First-principles data

When Ac2CoNiO6 [P21/c] is calculated with r2SCAN+U, the cell volume per atom is 12.2 Å3/atom.
We ran r2SCAN meta-GGA on PtRb2 [Fm-3m] and found that its magnetic moment is 0.00 μB per atom.